First-principles data

A neutral aluminum antisite on the platinum site in Al2 Mg1 Pd1 Pt2 Zr3 (Cm, monoclinic) (relative to the pure elements, supercell of 27 atoms) was studied in TM (remark: doubtful: it includes the strain energy of another functional's geometry), where its defect formation energy equals 1.43 eV. Within PET-MAD-S 1.6 (machine-learned potential), a neutral Tl vacancy (site 2 of 2) in Mg2Tl (P31m) (54-atom cell, Mg-rich) is found to have a defect formation energy of 0.91 eV. Within rev-vdW-DF2, neutral hydrogen in an interstitial position in Ag1 Ge1 O5 Ta1 (C2/c, monoclinic) (relative to the pure elements, supercell of 32 atoms) (remark: doubtful: it includes the strain energy of another functional's geometry) is found to have a defect formation energy of 1.41 eV. A neutral niobium antisite on the hafnium site (site 2 of 2) in Hf5 N6 Nb1 (R32, rhombohedral) (relative to the pure elements, supercell of 48 atoms) was studied in MACE-MPA-0 (machine-learned potential), where its defect formation energy equals 1.31 eV.